First-principles data

* silicon (111), monolayer hydrogen-terminated (one H per top Si atom), after 5.2 H per nm² are replaced by iodine, removal of one surface atom as SiI(g), surface unit cell of 1.15 nm²: r2SCAN+rVV10 (remark: not checked against measurements; an upper bound) energy required for removal at the least strongly held site found, any ligands being taken from the surface 6.18 eV